Computed values

At the r2SCAN+rVV10 level, NiPdAu2Bi6 (P21/c) shows a quadrupole coupling size (Pd) of 46.7 MHz and a highest NQR line (Pd) of 13.6 MHz.
At the r²SCAN level, Ag12 Al3 In1 (P4/mmm) shows a nearest neighbours (Ag–Al) of 2.84 Å, a nearest neighbours (Ag–Ag) of 2.85 Å and a nearest neighbours (Ag–In) of 2.92 Å.
At the r²SCAN level, Al9 La3 Pd2 (Immm) shows a mean Bader charge (La) of 1.30 e, a mean Bader charge (Pd) of -2.01 e and a mean Bader charge (Al) of 0.01 e.
According to r2SCAN+U, O24 P6 Sn2 Ti3 V1 (R3) has an electrons per atom (filled shells, V 3d) of 3.1, a band centre from the valence band top (filled shells, V 3d) of -3.04 eV, an electrons per atom (filled shells, P 3p) of 1.0, a band centre from the valence band top (filled shells, P 3p) of -7.65 eV, an electrons per atom (filled shells, O 2p) of 5.0 and a band centre from the valence band top (filled shells, O 2p) of -5.41 eV.
At the r²SCAN level, Cl2 O2 Sr2 Zn1 (I4/mmm) shows a formation energy of -2.56 eV/atom.
According to r²SCAN, Rh1 Ru3 Zr4 (Pmmm) has a calculated band gap of 0.00 eV.
According to r²SCAN, Ca2HfH8 (Imm2) has a mean Bader basin volume (Ca) of 12.6 Å³, a mean Bader basin volume (Hf) of 12.5 Å³ and a mean Bader basin volume (H) of 8.3 Å³.
At the r2SCAN+U level, PbV2(P2O7)2 (P-1) shows a Curie Weiss temperature of 7.9 K.
According to r²SCAN, Ba1 Li1 Pt2 Sn2 (P-3m1) has an absorption of a small sphere in water (400 to 700 nm) of 27 μm²/μm³ and an absorption of a small sphere in water (700 to 1350 nm) of 5.1 μm²/μm³.
According to r²SCAN, C2 Nb1 Sc3 Sn2 (P3m1) has a shear modulus of 73.9 GPa, a Young's modulus of 183 GPa, a Poisson ratio of 0.24, a density of 5.83 g/cm³, a hydrostatic bulk modulus of 115 GPa and a universal anisotropy index of 0.02.
At the r²SCAN level, Ag2 Ba1 Mg3 (P6/mmm) shows a states at the Fermi level per eV per atom of its element (Ba 5d) of 1.03 and a states at the Fermi level per eV per atom of its element (Ag 4d) of 0.027.
According to r²SCAN, Ba5Ga (P4/mmm) has a volume of 55.2 Å³/atom.
According to r2SCAN shifted to the HSE06 gap, Rb2SnW3O12 (C2) has an onset of direct absorption at 1 per μm of 4.63 eV, a calculated onset above band gap of 0.20 eV, an onset of direct absorption at 10 per μm of 5.08 eV, a direct absorption at 589 nm of 0.00 per μm and an efficiency of an ideal solar cell 0.5 μm thick by direct absorption of 0.0 %.
At the r2SCAN+U+rVV10 level, Cl8 In2 V3 (C2/m) shows a magnetic moment of 0.00 μB/atom.
According to r2SCAN + SOC, C6H7BrClN (P-1) has a valence spin splitting of 0.00 meV, a valence spin splitting coefficient α of 0.00 eV Å, a conduction spin splitting of 0.00 meV and a conduction spin splitting coefficient α of 0.00 eV Å.
According to r²SCAN, Ba1 Ce1 F8 Tl2 (Pmmm) has an electron density of states mass of 20 m_e, an effective density of conduction states at 300 K of 2.3e+21 per cm³, a distance to the next conduction band of 0.07 eV, a hole mass of 3.8 m_e, a hole density of states mass of 5.0 m_e and an effective density of valence states at 300 K of 2.8e+20 per cm³.